First-principles data

In4AlSb5 [No. 160] / PET-OMat-S (machine-learned potential) (remark: without LO-TO splitting) / highest zone-center phonon 293 cm⁻¹